Calculated properties

Q: What does GGA-PBEsol give for GeSi$_3$C$_3$Sn in Cm?
A: The E$_{form}$ is 0.3 eV atom⁻¹.

Q: What does LDA give for the (11-20) surface of MgCdSe2 in P3m1 (4.3 Å film) (remark: doubtful: it includes the strain energy of another functional's geometry)?
A: The specific surface energy is 0.4 J/m².

Q: What does GGA-PBEsol give for CuNi (11$\bar{2}$0) in P$\bar{6}$m2 (7.4-Å-thick slab)?
A: The WF is 4.6 eV.

Task: estimate the LDA result for Hf$_2$CN in Pmmn (remark: doubtful: it includes the strain energy of another functional's geometry).
Answer: E$_{form}$ -1.8 eV atom⁻¹

Task: estimate the LAK result for P substituting for C in LaB5C in P4mm (1 in 4).
Answer: density of states N(E) averaged over approximately E$_F$ ± 0.4 eV 0.244 states/eV per atom

Q: What does LDA give for MoSeTe in R3m?
A: The hole eff. mass (directional harmonic avg.) is 0.946 m_0.

Q: What does GGA-PBE give for Sn$_2$ZrCu$_2$Ca (11$\bar{2}$0) in R3m (6.7-Å-thick slab)?
A: The density of states N(E) averaged over approximately E$_F$ ± 0.2 eV is 0.803 states/eV per atom.

Task: estimate the GGA-PBE result for the (100) surface of CoPtGeSi in P21 (9.6 Å film).
Answer: density of states N(E) averaged over approximately E$_F$ ± 0.2 eV 0.553 states/eV per atom

Task: estimate the LDA result for S$_{P}$ (next to 4 Ga) in Ga$_2$InP$_2$As in P3m1 (1 out of 8).
Answer: energy of substitution 0.1 eV

Q: What does GGA-PBE give for Hf$_{Ge}$ (q = 0) in Hf$_2$Ge in I4/mcm (Ge-rich chemical potentials, 24 atoms per supercell, biaxial ε$_∥$ = -2% in (001))?
A: The formation enthalpy is 4.7 eV.

Task: estimate the PBE+D3(BJ) result for a neutral Sn-on-Se antisite in Janus SnSSe in P3m1 (27-atom cell).
Answer: mean radial displacement of the defect's first coordination shell (positive outward) 0.014 angstrom and maximum host-atom displacement Δr$_{max}$ 0.319 angstrom

Task: estimate the GGA-PBE result for AlAg (10$\bar{1}$1) in R$\bar{3}$m (10.2-Å-thick slab).
Answer: WF 4.0 eV

Task: estimate the LDA result for Ag$_{Hg}$ in HgCd$_3$S$_4$ in Amm2 (1 out of 4) (remark: doubtful: it includes the strain energy of another functional's geometry).
Answer: energy of substitution 1.1 eV

Task: estimate the LDA result for AlGaAsSb (11$\bar{2}$0) in R3m (6.2-Å-thick slab) (remark: doubtful: the gap is so narrow that the bands may be crossed or inverted).
Answer: calculated minimum vertical band gap 0.212 eV

Task: estimate the GGA-PBEsol result for GaIn$_4$As$_5$ in Imm2.
Answer: E$_{form}$ -0.2 eV atom⁻¹

Q: What does GGA-PBE give for RuNiCoSi$_6$ in Imm2?
A: The calculated band gap E$_g$ is 0.0 eV.

Q: What does HSE06 give for Mg$_2$CaSb$_2$ (10$\bar{1}$1) in P$\bar{3}$m1 (17.7-Å-thick slab)?
A: The calculated band gap E$_g$ is 1.5 eV.

Task: estimate the RPBE result for TaYC$_2$ (11$\bar{2}$0) in R$\bar{3}$m (6.5-Å-thick slab).
Answer: density of states N(E) averaged over approximately E$_F$ ± 0.2 eV 0.208 states/eV per atom

Q: What does GGA-PBEsol give for a 2D sheet of Bi$_2$AgNaCl$_8$?
A: The electron affinity is 4.7 eV.

Task: estimate the PBE+D3(BJ) result for ZrHfBa$_2$O$_6$ in P4/mmm.
Answer: cell volume per atom 15 A^3/atom

Q: What does GGA-PBE give for Pb$_{Al}$ (next to 2 Cu and 2 Ru) in Al$_6$Cu$_2$Ru in Cmmm (dopant: Pb, 4.17%)?
A: The density of states N(E) averaged over approximately E$_F$ ± 0.4 eV is 0.441 states/eV per atom.

Task: estimate the HSEsol result for the (001) surface of galena (PbS) in Fm-3m (11.8 Å film).
Answer: ionization potential 4.8 eV
Measurements on PbS (Fm-3m) find an ionisation energy of 5 eV (photoemission threshold).

Q: What does GGA-PBEsol give for V$_{Te}$ (q = 0) (site 2 of 2) in Zn$_3$SeTe$_2$ in Cmc2$_1$ (supercell size: 24 atoms, reference: pure elements) (remark: doubtful: it includes the strain energy of another functional's geometry)?
A: The formation enthalpy is 3.1 eV.

Q: What does HSE06@PBE give for orthorhombic BaCl$_2$ (010) (7.0-Å-thick slab)?
A: The electron affinity is 1.6 eV.